Calculated properties

Formula  Case  Theory  Remark  Result
low-cristobalite SiO₂(101) (single-silanol coverage: 4.9 nm⁻²)  band of the O-H stretch of OH bonded to Al and Hf (one mode per cell) at the reacting site after the step Hf-O-H* + AlMe3 → Hf-O-AlMe2* + CH4 (earlier: HfCl4 binds at O-H and loses Cl as HCl, then H2O replaces the grafted group's Cl with OH, releasing HCl (three times)), cell covering 1.6 square nanometres  rev-vdW-DF2  such values missed their lab check in r2SCAN+rVV10; the product may have lower forms  harmonic vibrational wavenumber ν̃ 3730 cm^-1
β-Si₃N₄(0001) functionalized with NH₂ at 6.0/nm² and NH at 6.0/nm²  band of the Si-N stretch of NH2 bonded to Si (mixed with the motion of the slab's own bonds; 4 modes per cell) at the reacting site before the step N-H* + Hf(MeCp)2Me(OMe) → N-Hf(MeCp)2(OMe)* + CH4, cell covering 1.5 square nanometres  PBEsol  such values missed their lab check in r2SCAN+rVV10  ω_harm (intensity-weighted mean) 827 cm^-1